Computed values

Y3Ir2AgIn3 [P31m], substitutional palladium impurity at the iridium site, 1 in every 6 substituted | r2SCAN+rVV10 | D(E) averaged from about 0.4 eV below to about 0.4 eV above EF: 0.565 states/eV per atom
La2Pd4AgSb3 [P-4m2] | MGGAC | D(E) averaged from about 0.4 eV below to about 0.4 eV above EF: 0.394 states/eV per atom